Task: estimate the r2SCAN result for the (001) surface of NiPdSi2 (space group Pmc21) (ending in half a plane of Si over NiPd).
Answer: work function Φ 4.8 eV

Q: What does r2SCAN give for the (100) surface of Ba2GdNbO6 (space group I4/m) (ending in O over O and Ba2GdNbO2, from the bulk band edges)?
A: The EA is 2.5 eV.

Task: estimate the HSE06 result for an O vacancy in TiCaTeO6 (space group P312) (remark: further charges may be stable).
Answer: (2+/0) transition level above the valence band 2.26 eV and (2+/0) transition level below the conduction band 2.03 eV

Q: What does HSE06 give for a defect pair of an O vacancy and an O vacancy in wurtzite beryllium oxide (remark: v_O–v_O(+4) may not be converged)?
A: The E_bind (p-type limit, E_F = E_v, energy cost of separating the pair) is -2.25 eV.

Q: What does r²SCAN with HSE06 band edges give for Tb on Bi's site in BiZn2VO6 (space group P-1) (in the growth that favours it most)?
A: The ΔH_f (E_F = E_VBM + E_g/2) is 1.10 eV.

Q: What does r²SCAN+rVV10 give for the (110) surface of K2PtBr4 (potassium tetrabromoplatinate(II)) (space group P4/mmm) (top layer half a plane of K, then Br)?
A: The direction-averaged surface stress (tensile positive) is -0.1 N/m.

Q: What does r²SCAN with HSE06 band edges give for a C atom occupying a N lattice site in o-zirconium(IV) nitride (4c position, (x, y, z) = (0.36, 0.25, 0.48), μ_i fixed by equilibrium with the crystal's decomposition products)?
A: The defect formation energy at the valence band maximum (q = +3) is 1.27 eV, the defect formation energy at the valence band maximum (q = +2) is 2.02 eV, the defect formation energy at the valence band maximum (q = +1) is 2.90 eV, the defect formation energy at the valence band maximum (q = 0) is 3.22 eV and the defect formation energy at the valence band maximum (q = -1) is 3.24 eV.

Q: What does r²SCAN with HSE06 band edges give for Ba2YTaO6 (barium yttrium tantalate) (space group I4/m)?
A: The p-type pinning energy E_pin(p) − E_VBM is 1.16 eV and the n-type pinning energy below the conduction band minimum is 0.14 eV.

Task: estimate the r²SCAN with HSE06 band edges result for a N atom occupying a S lattice site in UBa2Na2O2S4 (space group P-1) (2i Wyckoff site with reduced coordinates (0.1, 0.2, 0.62)).
Answer: PL FWHM (300 K, electron capture, initial charge 0) 0.45 eV

Task: estimate the r²SCAN+rVV10 result for the (001) surface of C13H14Cl2N2Zn (space group P21/m) (top layer Cl, then 2 H).
Answer: surface energy γ 0.1 J/m2

Q: What does r2SCAN give for a defect pair of a Hf vacancy and a W atom occupying a Hf lattice site in HfZrO4 (HZO) (space group Pc) (ordered arrangement of the alloy atoms) (remark: W_Hf–v_Hf(-4) may not be converged; W_Hf–v_Hf can rearrange into a lower defect; a level of W_Hf–v_Hf may be missing)?
A: The (3-/4-) transition level above the valence band is 3.55 eV.

Q: What does r2SCAN give for SnO2 (tin dioxide) (space group Pbcn)?
A: The energy above the convex hull is 11 meV atom⁻¹, the E_coh is 4.84 eV atom⁻¹, the ρ is 6.95 g/cm3 and the heat of formation with spin-orbit effects included is -1.850 eV atom⁻¹.
When SnO2 (rutile, P42/mnm) is measured, the cohesive energy is 330 kcal/mol. When SnO2 (tetragonal, P42/mnm) is measured, the formation enthalpy is -2.006 eV/atom (298 K). When SnO2 (tetragonal, hexagonal or orthorhombic) is measured, the density is 6.95 g/cm³.

Task: estimate the r²SCAN+U result for the (001) surface of V2CaO4 (space group Fddd) (top layer half a plane of Ca, then 2 O).
Answer: energy of occupied surface states above the valence band maximum 0.20 eV and direction-averaged surface stress (tensile positive) -0.9 N/m

Q: What does r²SCAN+rVV10 give for the (310) surface of ScTeSe4 (space group C2/m) (top layer half a plane of Te, then Se)?
A: The Δz of surface Te (positive away from the slab center) is 0.07 Å.

Q: What does HSE06 give for the (10-11) surface of IrY6O12 (space group R-3) (top layer O, then O and Y, from the bulk band edges)?
A: The ionisation energy is 7.0 eV.

Q: What does HSE06 give for a Li atom occupying a Ca lattice site in walstromite (Ca2BaSi3O9) (2i Wyckoff site with reduced coordinates (0.27, 0.22, 0.49)) (remark: further charges may be stable)?
A: The acceptor ionization energy (0/-) is 1.00 eV and the (0/-) acceptor level below the conduction band is 5.51 eV.

Task: estimate the r2SCAN result for the (001) surface of HgCu2SiSe4 (space group I-42m) (top layer half a plane of Cu, then 2 Se).
Answer: surface energy γ 0.3 J/m2

Q: What does r2SCAN give for the (100) surface of ZnRh2Ge (space group Fm-3m) (top layer half a plane of ZnGe, then 2 Rh)?
A: The Δz of surface Zn (positive away from the slab center) is -0.07 Å and the Δz of surface Ge (positive away from the slab center) is -0.27 Å.

Task: estimate the r²SCAN with HSE06 band edges result for a Zn vacancy in chalcopyrite zinc tin phosphide (growth conditions most conducive to defect formation) (remark: further charges may be stable).
Answer: ΔH_f (E_F = E_VBM + E_g/2) 1.83 eV

Task: estimate the r2SCAN result for the (10-11) surface of Zn3Ta4 (space group P6/mmm) (top layer half a plane of Zn, then Ta).
Answer: Δz of surface Zn (positive away from the slab center) -0.14 Å

Task: estimate the r²SCAN with HSE06 band edges result for an interstitial H atom in Sr2ZnWO6 (strontium zinc tungstate) (space group P21/c) (growth conditions most conducive to defect formation) (remark: The perfect crystal gains by a distortion that a defect or a carrier set off in another calculation, so it is probably unstable at 0 K, and these numbers are for the undistorted form).
Answer: defect formation energy at the valence band maximum (q = +1) -1.68 eV, defect formation energy at the valence band maximum (q = 0) 1.98 eV and defect formation energy at the valence band maximum (q = -1) 6.50 eV

Task: estimate the r²SCAN with HSE06 band edges result for an Al atom occupying a Si lattice site in TiZrCa2Si2O10 (space group P-1) (growth conditions most conducive to defect formation).
Answer: ΔH_f (E_F = E_VBM + E_g/2) 0.75 eV

Task: estimate the r²SCAN with HSE06 band edges result for a S atom occupying an O lattice site in monoclinic zirconia (crystallographic site 4e, x/a = 0.43, y/b = 0.17, z/c = 0.66) (remark: further charges may be stable).
Answer: ZPL energy for electron capture by the +2 charge state 2.91 eV, structural relaxation energy after a defect of charge +2 captures an electron 2.41 eV, avg. phonon energy (e⁻ capture at q = +2) 32 meV, lower limit on the Huang–Rhys factor for electron capture by a center of charge +2 76.2 and classical activation energy for non-radiative electron capture by a centre of charge +2 0.03 eV

Q: What does HSE06 give for a defect pair of an O vacancy and a Si atom occupying a Hf lattice site in monoclinic hafnium oxide (remark: some electrons of Si_Hf–v_O(-4) may be the host's own; shallow levels aren't counted)?
A: The lowest stable charge state is -4 e.